{"compound": "the reaction CH3C(O)NC* → CH3CO* + CN* on Rh(111)", "method": "harmonic transition-state theory on r²SCAN+rVV10//rev-vdW-DF2", "remark": "the same calculation in rev-vdW-DF2 missed its lab check on barriers; the slab's lower magnetic state isn't used", "log10 kf(200 °C) in s⁻¹": 2.1, "log10 kf(300 °C) in s⁻¹": 3.9, "log10 kf(400 °C) in s⁻¹": 5.1, "300 °C reverse rate constant per site at unit coverages, log10(k/s⁻¹)": 4.4}
{"compound": "interstitial O atom in the vicinity of the a-Al₂O₃/a-InGaZnO₄ interface", "system": "2.3 Å into the amorphous Al2O3 from interface 1, bonded to 1 Al + 1 In + 1 O at charge +1, bonded to 2 Al + 1 In at charge -2", "method": "TASK", "remark": "one site in one model; shallow levels aren't counted; includes a wider rearrangement of the stack; the defect moves or rebonds away from this site", "preferred charge state for a Fermi level at the valence band top of amorphous InGaZnO₄ [e]": 1, "stable charge state at the CBM of amorphous InGaZnO₄ [e]": -2}